First-principles data

## Ag2CuAsS4 (I-4)
HSE results
formation enthalpy: -0.21 eV/atom

## Dy3CuO (Cmcm), (001) surface
r²SCAN results
WF: 2.87 eV

## Nb2O2(Se2O5)(SeO3)2 (Pc)
r²SCAN results
average volume per atom: 14.6 A^3/atom

## Pb2Bi2Se5 (P-3m1), (0001) surface
r²SCAN+rVV10 results
E_surf: 0.15 J/m^2